First-principles data

crystal; case; method; remark; result
amorphous HfO₂ with no terminating surface groups; "reaction [C2H6N]* + Ru(tmm)(CO)3 → [C2H6N]Ru(tmm)(CO)2* + CO (Ru(tmm)(CO)3 = tricarbonyl(trimethylenemethane)ruthenium) at a full inhibitor layer of (dimethylamino)trimethylsilane (bound by SiMe3(NMe2) → SiC3H9* + C2H6N*; 0.8 per nm²), supercell area of 1.19 nm²"; HSE06-D3(BJ)//r2SCAN+rVV10; "not checked against measurements; an unconfirmed saddle; one patch of a glass that a learned potential made"; "transition-state energy relative to the separated reactants 1.21 eV; activation barrier relative to the adsorbed state 2.33 eV"
bare W(110); "reaction [C6H6N]* + HfCp2Me2 → Me* + [C6H6N]Hf(C5H5)2Me* (HfCp2Me2 = bis(cyclopentadienyl)dimethylhafnium) at a full inhibitor layer of aniline (bound by aniline → C6H6N* + ½ H2; 2.7 per nm²), 1.48 nm² cell"; r2SCAN+rVV10; "not checked against measurements; from a constrained structure, not a true saddle"; transition-state energy relative to the separated reactants -0.81 eV
clean (0001) facet of Ru; "reaction Ru(tmm)(CO)3 → C7H5O3Ru* + H* (by C-H scission; Ru(tmm)(CO)3 = tricarbonyl(trimethylenemethane)ruthenium) at a full inhibitor layer of CF3C2H4SH (bound by CF3C2H4SH → C3H4SF3* + ½ H2; 5.7 per nm²), supercell area of 1.57 nm²"; optB88-vdW//r2SCAN+rVV10; "not checked against measurements; a surface atom is drawn up, over an unknown barrier; from a constrained structure, not a true saddle"; "transition-state energy relative to the separated reactants 7.00 eV; activation barrier relative to the adsorbed state 7.39 eV; shift of the transition-state energy by the inhibitor, inhibited less uninhibited surface, each at its best site 9.72 eV"